Computed values

Q: What does PBEsol give for the band of the C-H stretch of CH bonded to two C and Ru (4 modes per cell) at the reacting site before the step C5H5* + H* → CpH (earlier: CpH dissociates at a bond to H) on bare Ru(0001) (1.0 nm² cell)?
A: The bond length averaged over the stretching bonds is 1.094 Å.